Simulation summary

## W₅MoAlNi intermetallic (No. 25)
HSE03+SOC results
atomic volume: 14.9 A^3/atom

## CaPd₂InGa intermetallic (No. 129), (100) surface, 6.5 Å film
HSEsol results
E_vac − EF: 3.90 eV

## CoNiGe₄ (cobalt nickel germanide) (No. 69), substitutional tin on the germanium site, 1 in 16
DFT-LDA results
electronic density of states near the Fermi level (within about 0.4 eV): 0.410 states/eV per atom

## Sc₁₀Ge₄N₃ (No. 139), neutral vacant germanium site (12-fold site), 34-atom cell
DFT (r2SCAN) results
average outward relaxation of the first-neighbor shell around the defect: 0.032 Å
largest displacement magnitude among host-lattice atoms: 0.052 Å

## InAlP₂ (indium aluminum phosphide) (No. 122), substitutional cadmium on the indium site, 1 in 8
hybrid DFT (HSE06) results
remark: doubtful: it includes the strain energy of another functional's geometry
substitution energy: 1.64 eV

## BiAs₂SbSe₂Te₄ (No. 6)
MGGAC results
electron effective mass m*: 0.36 mₑ

## MgHfNiZn intermetallic (No. 216), (110) surface, 11.1 Å film
DFT-LDA results
theoretical electronic band gap: 0.00 eV

## FeCo2Ni2 (P-1)
DFT (r2SCAN) results
magnetic moment: 1.55 Bohr magnetons per atom